DFT results

| compound | space group | case | method | remark | result |
|---|---|---|---|---|---|
| Ta4N3 | I4/mmm | Ag_i center, vacancy-ordered rock-salt structure | r2SCAN | - | partial charge on silver from Bader analysis -1.03 e; Ag magnetic moment 0 Bohr magnetons; trace of the relaxation volume tensor 17.2 Å^3; nearest Ag–Ta separation 2.42 Å; nearest Ag–N separation 3.06 Å |
| gas-phase ligand-exchange reaction WCl6 + SiH3N(CH3)2 → W(N(CH3)2)Cl5 + SiH3Cl | - | - | ωB97X-D3(BJ) | - | ΔSr(T = 298 K, P = 1 bar) 1.8 J/(mol K) |
| reaction Al(CH3CH(CH2)CH3)3I* + ZrI3* → Al(CH3CH(CH2)CH3)2I* + Zr(CH3CH(CH2)CH3)I3* on Al-terminated D023-ZrAl3(110) | - | - | RPBE//rev-vdW-DF2 | this method puts whole depositions too far uphill; an adsorbate has partly split | surface reaction energy ΔE, each adsorbate in its own cell 0.03 eV |
| the reaction Ru(C6H6)(tmm)* → Ru(CH2C(CH)CH2)(C6H6)* + H* on Ru(0001) precovered with 7.5 CO per nm² | - | 1.59 nm² cell, tmm: trimethylenemethane | harmonic transition-state theory on r2SCAN+rVV10//rev-vdW-DF2 | the same calculation in rev-vdW-DF2 missed its lab check on clean surfaces' barriers; any barrier to entering the layer is left out; may be too fast, as any rise to the separated fragments isn't counted | log10 of the probability of reaction per impinging gas molecule at 300 °C, provided the layer does not block it 0.0 |
| near-interface Si vacancy, SiO2 on relaxed (001) Si0.5Ge0.5 | - | 0.8 Å into the Si0.5Ge0.5 from interface 2, at a site bonded to 1 Ge + 2 O + 1 Si | HSE06 | one site in one model; one charge is only metastable; includes a wider rearrangement of the stack; this method missed its lab check | ε(+1/0) − E_VBM, a-SiO2 4.05 eV; thermodynamic transition level (+1/0), energy below the conduction band minimum of amorphous SiO2 3.42 eV |
| Ti2N | P42/mnm | vacancy-mediated migration of indium, occupying the Ti lattice site, associated with a missing Ti atom | r2SCAN | - | local magnetic moment on In in the most stable configuration 0 Bohr magnetons; defect-induced volume change upon relaxation, lowest-energy state 2.7 Å^3; nearest indium-nitrogen separation in the lowest-energy state 2.48 Å; nearest indium-titanium separation in the lowest-energy state 2.77 Å |
| AuAl2 | Fm-3m | nearest-neighbor V_Al–O_i pair | r2SCAN | a host atom left its site as it relaxed; only metastable, as the same atoms are lower as a pair | point-defect relaxation volume from a 192-site supercell calculation 5.9 Å^3; shortest defect–Al distance 1.78 Å; d(O–vac) 1.47 Å; Q_Bader(O), defect atom -1.56 e |
| α-Al2O3 | - | nearest-neighbor H_i–La_Al pair, charge 0, spin 1/2, about C1 symmetry, nucleus: Al with 6 O at 1.86 to 1.98 Å and 1 H at 1.90 Å, 1.9 Å from the atom with the most spin | PBEsol on HSE06 geometries | this charge is never the stable one | aluminum-27 nuclear quadrupole coupling eQV_zz/h 2.11 MHz; N↑ − N↓ in the atom's Voronoi cell 0.007 electrons |
| amorphous In-Ga-Zn-O (In:Ga:Zn = 1:1:4) | - | Zn atom (bonded to 4 O at 1.92 to 2.08 Å), defect-free quenched configuration #5 | LAK on r2SCAN geometries | such values missed their lab check; a learned potential made the glass | ⁶⁷Zn quadrupolar coupling constant C_Q 27.9 MHz |
| elementary step IrF5* + * → IrF4* + F* on Ir(100) | - | - | optB88-vdW//rev-vdW-DF2 | this method puts whole depositions too far uphill | surface reaction energy ΔE, each adsorbate in its own cell -0.51 eV |
| O vacancy decorated with 2 H atoms in the interfacial region of HfO2 on Si(001) | - | depth 2.7 Å into a-HfO2 above interface 1, the upper Si(001) face | HSE06 | one site in one model; a nearby site is lower; a lower state of another sort isn't counted; a lower structure may be missing; the passivant doesn't stay bonded at the defect; not checked against measurements | binding energy (positive if bound) relative to 2 separate atoms of interstitial H 6.9 Å into the amorphous HfO2 (Fermi level at the VBM of Si) -1.05 eV |
| fluorinated (111) facet of bixbyite In2O3 carrying 3.4 F per square nanometre | - | reaction In* + PEt3(g) → In(PEt3)* at a top In atom (originally bonded to 3 O and 3 F), A = 1.78 nm² per surface cell | ωB97M-V//r2SCAN+rVV10 | not checked against measurements; a state may be metastable | ligand-uptake reaction energy -1.31 eV |
| amorphous gallium zinc oxide with an atomic Ga:Zn ratio of 2:1 | - | O atom (of a hydroxyl; neighbours Ga at 1.93 Å (which has 5 O), Zn at 2.08 Å (5 O), Zn at 2.16 Å (5 O); H at 0.973 Å; 0.97 Å from the defect) at interstitial H (charge +1; as a hydroxyl; nearest metals Zn at 2.4 Å, Ga at 2.4 Å, Ga at 2.5 Å, Zn at 2.6 Å and Ga at 2.7 Å), spectral broadening 1 eV, measured ZnO peak used as the energy calibration standard | r2SCAN with half a core hole | not checked against measurements; a learned potential made the glass | maximum cross-section σ_max of the 1st of 2 O K-edge absorption peaks 1.25 Mb; cross section at the 2nd of 2 maxima in the O K-edge NEXAFS 1.42 Mb |
| reaction Al(CH3)2Cl* → Al(CH3)2* + Cl* on Al-terminated γ-TiAl(110) precovered with 4.4 N(CH3)2 per nm² | - | lateral cell area: 1.37 nm² | rev-vdW-DF2 | this method missed its lab check on clean surfaces' barriers; the saddle has no imaginary mode on a rigid slab; the layer rearranges into a higher form than its reference, and a lower one may exist | Ea from the adsorbed reactant 0.85 eV; TS energy vs. gas-phase reactant 0.35 eV |
| c-BN | - | nearest-neighbor V_B–C_B pair, charge +1, spin 3/2, about Cs symmetry, nucleus: B with 4 N at 1.53 to 1.58 Å, 1.53 Å from the atom with the most spin, mean of 4 alike | r2SCAN on HSE06 geometries | in a test radical the isotropic part was over 25% off the all-electron value | ¹¹B isotropic HFCC -7.41 MHz; A_dip(¹¹B) (A∥ = A_iso + 2A_dip) 1.02 MHz |
| wurtzite AlN | - | nearest-neighbor Mg_Al–C_N pair, charge 0, spin 1, about Cs symmetry, nucleus: N with 4 Al at 1.88 to 1.90 Å, 2.97 Å from the atom with the most spin, mean of 2 alike | PBEsol on HSE06 geometries | the ground state is unsure; the sign means little, as η is near 1 | CQ(¹⁴N) 0.27 MHz |